| formula | symmetry | theory | remark | ΔE_mix vs. Imma BaPbO3 and Imma SrPbO3 [meV atom⁻¹] |
|---|---|---|---|---|
| BaO6Pb2Sr | #44 | r²SCAN | doubtful: the cell and its end members may not have kept one structure | 5.148 |